First-principles data

Within r2SCAN on HSE06 geometries, W_Hf–V_Hf in monoclinic hafnium oxide (charge -3, spin 1/2, about C1 symmetry, nucleus: Hf with 7 O at 1.92 to 2.32 Å, 3.98 Å from the atom with the most spin) (remark: hardly checked against measurements for such a metal; the isotropic part lacks core polarization) is found to have an isotropic ¹⁷⁷Hf hyperfine coupling a of 5.01 MHz and an axial ¹⁷⁷Hf hyperfine coupling b (A∥ = a + 2b) of 0.35 MHz.